With r2SCAN+rVV10, we obtain for InGaNAs in Pmc21 a calculated electronic band gap of 0.00 eV.
With r²SCAN, we obtain for triclinic In$_2$AlGaSe$_4$ (indium aluminum gallium selenide) in P1, #1 (-0.8% biaxial strain in the (001) plane) an average high-frequency dielectric constant of 8.618 and a mean long-wavelength refractive index of 2.936.
With PET-OMat-S (machine-learned potential), we obtain for SrCaSc4O8 in F-43m (+1.5% biaxial strain in the (110) plane) an E$_{strain}$ of 3.980 meV per atom and a mean in-plane normal stress in the tension-positive convention of 3.155 GPa.
With r2SCAN+SOC, we obtain for trigonal WRu$_5$N$_3$ (tungsten ruthenium nitride) in P3m1, #156 a volume of 11.2 Å³/atom.